Crystal, Symmetry, Case, Method, Remark, Result
Au2SnBi, Pmmn, "(100)-oriented surface, 8.8 Å thick layer", GGA-PBEsol, doubtful, density of states within about 0.2 eV of the Fermi level 0.458 states/eV per atom
La2PdZn, P21/m, -, GGA-PBEsol, -, density of states within about 0.2 eV of the Fermi level 0.939 states/eV per atom; shear modulus (Hill average) 10.85 GPa; Young's modulus (Hill average) 30.41 GPa; Poisson's ratio (Hill average) 0.401; longitudinal speed of sound in a polycrystal 2.978 km/s; transverse speed of sound in a polycrystal 1.212 km/s
Hf3MoRu2, P4/mmm, "(110)-oriented surface, 11.4 Å thick layer", HISS, -, density of states within about 0.2 eV of the Fermi level 0.583 states/eV per atom
VPd3, P63/mmc, "(0001)-oriented surface, 4.4 Å thick layer", GGA-PBEsol, -, density of states within about 0.2 eV of the Fermi level 1.065 states/eV per atom; largest spin moment on one atom 0.000 μB